Crystal  Symmetry  Theory  Result
TlSrCl3  Cmcm  r²SCAN+rVV10  electric field gradient Vzz at Tl 3.16 ×10²¹ V/m²; quadrupole asymmetry parameter for thallium 0.43; electric field gradient Vzz at Sr 2.37 ×10²¹ V/m²; quadrupole asymmetry parameter for strontium 0.16; magnitude of the Sr quadrupole coupling constant 17.5 MHz; highest ν_NQR(Sr) 2.91 MHz
RbTlSe2  I4/mcm, #140  r²SCAN+rVV10  electric field gradient Vzz at Se -30.8 ×10²¹ V/m²; quadrupole asymmetry parameter for selenium 0.38
Na5V2N5  C2/m, #12  r²SCAN  electric field gradient Vzz at V -4.94 ×10²¹ V/m²; quadrupole asymmetry parameter for vanadium 0.53; magnitude of the V quadrupole coupling constant 6.21 MHz; highest ν_NQR(V) 1.29 MHz
BaMg4Au2  P4_2/mnm, #136  r²SCAN  electric field gradient Vzz at Ba -3.45 ×10²¹ V/m²; quadrupole asymmetry parameter for barium 0.15; magnitude of the Ba quadrupole coupling constant 19.7 MHz; highest ν_NQR(Ba) 9.87 MHz; electric field gradient Vzz at Mg 1.05 ×10²¹ V/m²; quadrupole asymmetry parameter for magnesium 0.71
cotunnite HfO2  Pnma  r²SCAN  electric field gradient Vzz at Hf -16.6 ×10²¹ V/m²; quadrupole asymmetry parameter for hafnium 0.12; magnitude of the Hf quadrupole coupling constant 1349 MHz; highest ν_NQR(Hf) 289 MHz
SrNiPdGa  R3m, #160  r²SCAN  electric field gradient Vzz at Ga 10.7 ×10²¹ V/m²; quadrupole asymmetry parameter for gallium 0.00; magnitude of the Ga quadrupole coupling constant 44.2 MHz; highest ν_NQR(Ga) 22.1 MHz
BaLa3Mg4  Pmmm  r²SCAN  electric field gradient Vzz at Ba 5.51 ×10²¹ V/m²; quadrupole asymmetry parameter for barium 0.16; magnitude of the Ba quadrupole coupling constant 31.4 MHz; highest ν_NQR(Ba) 15.8 MHz
Ca3YSn12  P4/mmm, #123  r²SCAN  electric field gradient Vzz at Y -1.03 ×10²¹ V/m²; quadrupole asymmetry parameter for yttrium 0.00
CdAmTiSbO7  Imma  r²SCAN  electric field gradient Vzz at Cd -16.1 ×10²¹ V/m²; quadrupole asymmetry parameter for cadmium 0.29; electric field gradient Vzz at Ti 2.15 ×10²¹ V/m²; quadrupole asymmetry parameter for titanium 0.71; magnitude of the Ti quadrupole coupling constant 12.8 MHz; highest ν_NQR(Ti) 2.60 MHz
Zr6RhGa  R-3, #148  r²SCAN  electric field gradient Vzz at Zr 11.5 ×10²¹ V/m²; quadrupole asymmetry parameter for zirconium 0.56; magnitude of the Zr quadrupole coupling constant 49.1 MHz; highest ν_NQR(Zr) 14.0 MHz; electric field gradient Vzz at Rh 3.90 ×10²¹ V/m²; quadrupole asymmetry parameter for rhodium 0.00
FeMo3S4  P-1, #2  r²SCAN  electric field gradient Vzz at Fe -9.25 ×10²¹ V/m²; quadrupole asymmetry parameter for iron 0.47
Ag2GeSiS4  Pmn2_1, #31  r²SCAN  electric field gradient Vzz at Si -1.61 ×10²¹ V/m²; quadrupole asymmetry parameter for silicon 0.99
Na4AlSbO6  C2, #5  r²SCAN  electric field gradient Vzz at Al 0.41 ×10²¹ V/m²; quadrupole asymmetry parameter for aluminum 0.46; magnitude of the Al quadrupole coupling constant 1.46 MHz; highest ν_NQR(Al) 0.422 MHz; electric field gradient Vzz at Sb 2.74 ×10²¹ V/m²; quadrupole asymmetry parameter for antimony 0.43
Rb2MnFeH6  P-3m1, #164  r²SCAN  electric field gradient Vzz at Rb 5.23 ×10²¹ V/m²; quadrupole asymmetry parameter for rubidium 0.00; magnitude of the Rb quadrupole coupling constant 16.9 MHz; highest ν_NQR(Rb) 8.44 MHz; electric field gradient Vzz at Mn -13.5 ×10²¹ V/m²; quadrupole asymmetry parameter for manganese 0.00
LaAuSi  P-6m2, #187  r²SCAN  electric field gradient Vzz at La -4.63 ×10²¹ V/m²; quadrupole asymmetry parameter for lanthanum 0.00; magnitude of the La quadrupole coupling constant 23.1 MHz; highest ν_NQR(La) 4.94 MHz; electric field gradient Vzz at Si -1.51 ×10²¹ V/m²; quadrupole asymmetry parameter for silicon 0.00
Sc2ZnGe2  P4/mbm  r²SCAN  electric field gradient Vzz at Sc 1.71 ×10²¹ V/m²; quadrupole asymmetry parameter for scandium 0.93; magnitude of the Sc quadrupole coupling constant 9.12 MHz; highest ν_NQR(Sc) 1.77 MHz; electric field gradient Vzz at Zn -1.04 ×10²¹ V/m²; quadrupole asymmetry parameter for zinc 0.00
BaLaON  Pmc2_1, #26  r²SCAN  electric field gradient Vzz at N -1.08 ×10²¹ V/m²; quadrupole asymmetry parameter for nitrogen 0.15; magnitude of the N quadrupole coupling constant 0.535 MHz; highest ν_NQR(N) 0.421 MHz
Ti6CN3  P2_1/m, #11  r²SCAN  electric field gradient Vzz at C 1.31 ×10²¹ V/m²; quadrupole asymmetry parameter for carbon 0.94
Mg6GaGe2  Immm, #71  r²SCAN  electric field gradient Vzz at Ga 5.29 ×10²¹ V/m²; quadrupole asymmetry parameter for gallium 0.06; magnitude of the Ga quadrupole coupling constant 21.9 MHz; highest ν_NQR(Ga) 10.9 MHz; electric field gradient Vzz at Ge -1.24 ×10²¹ V/m²; quadrupole asymmetry parameter for germanium 0.61
LaPdF7  P2_1/c, #14  r²SCAN  electric field gradient Vzz at La -9.88 ×10²¹ V/m²; quadrupole asymmetry parameter for lanthanum 0.50; magnitude of the La quadrupole coupling constant 49.2 MHz; highest ν_NQR(La) 10.3 MHz
Rb8As2Se  Immm, #71  r²SCAN+rVV10  electric field gradient Vzz at As -3.98 ×10²¹ V/m²; quadrupole asymmetry parameter for arsenic 0.19; magnitude of the As quadrupole coupling constant 30.0 MHz; highest ν_NQR(As) 15.1 MHz; electric field gradient Vzz at Se 6.16 ×10²¹ V/m²; quadrupole asymmetry parameter for selenium 0.11
Cs2Pa3ReO12  R-3m  r²SCAN  electric field gradient Vzz at Re 2.06 ×10²¹ V/m²; quadrupole asymmetry parameter for rhenium 0.00; magnitude of the Re quadrupole coupling constant 96.7 MHz; highest ν_NQR(Re) 29.0 MHz
Rh2InSi  Pmmn, #59  r²SCAN  electric field gradient Vzz at Si 2.40 ×10²¹ V/m²; quadrupole asymmetry parameter for silicon 0.42
Cs3LiMg2Br8  P-3m1  r²SCAN+rVV10  electric field gradient Vzz at Li -0.011 ×10²¹ V/m²; quadrupole asymmetry parameter for lithium 0.00; magnitude of the Li quadrupole coupling constant 0.011 MHz; highest ν_NQR(Li) 0.005 MHz; electric field gradient Vzz at Mg -1.07 ×10²¹ V/m²; quadrupole asymmetry parameter for magnesium 0.00